Computed values

a 6-atom Ag cluster on monolayer MoSe2, lowest form found, unreacted with the surface; PBEsol (remark: the same calculation in r2SCAN+rVV10 missed its lab check); per-atom dissociation energy of the supported cluster into isolated adatoms: 1.12 eV; binding energy of one atom to the rest of the adsorbed cluster, relative to an isolated adatom (positive if bound): 1.97 eV; formation energy per atom relative to the bulk metal: 1.15 eV; per-atom atomization energy of the supported cluster, to free atoms and the bare surface: 1.94 eV; energy cost of dividing into two surface-bound clusters with 4 and 2 atoms: 2.16 eV; energy cost of dividing into two surface-bound clusters with 3 and 3 atoms: 2.44 eV
a 3-atom Nb cluster on bare InP(110), lowest form found, including any reaction with the surface; rev-vdW-DF2 (remark: the same calculation in r2SCAN+rVV10 missed its lab check; may include a change of the surface itself; an atom lies within the surface; it reacts with the surface, and a lower structure may well be missing); per-atom dissociation energy of the supported cluster into isolated adatoms: 0.39 eV
4-atom Ir cluster on CH3-covered Si(111) with full coverage of one CH3 on each top-layer Si atom, minimum-energy configuration found, non-reacted with the surface; PBEsol (remark: the same calculation in r2SCAN+rVV10 missed its lab check; may include a change of the surface itself; an atom lies within the surface; includes the cost of raising sunken adatoms to the surface; rests on an intact structure that is metastable against reacting with the surface); per-atom dissociation energy of the supported cluster into isolated adatoms: -2.32 eV; binding energy of one atom to the rest of the adsorbed cluster, relative to an isolated adatom (positive if bound): -0.64 eV
2-atom rhenium nucleus on the clean MgO(100) surface, minimum-energy configuration found, non-reacted with the surface; HSE06+D3(BJ)//r2SCAN+rVV10 (remark: the same calculation in r2SCAN+rVV10 missed its lab check); per-atom dissociation energy of the supported cluster into isolated adatoms: 1.52 eV; binding energy of one atom to the rest of the adsorbed cluster, relative to an isolated adatom (positive if bound): 3.04 eV; per-atom atomization energy of the supported cluster, to free atoms and the bare surface: 2.57 eV